Computed values

amorphous SiO₂ surface with an OH density of 4.1 nm⁻², reaction O-[C4H12NSi]* + CoCp2 → O-Co(C5H5)* + [C4H12NSi]C5H5 (CoCp2 = bis(cyclopentadienyl)cobalt) at a full inhibitor layer of bis(dimethylamino)dimethylsilane (bound by SiMe2(NMe2)2 + H* → SiC4H12N* + C2H7N; 2.1 per nm²), less one molecule per cell,, 1.45 nm² supercell by rev-vdW-DF2//r2SCAN+rVV10 (remark: not checked against measurements; from a constrained structure, not a true saddle; one patch of a glass that a learned potential made; the reference layer relaxed to a lower form; the slab has a lower form) -> TS energy relative to separated reactants 2.67 eV, activation barrier from the adsorbed state 3.29 eV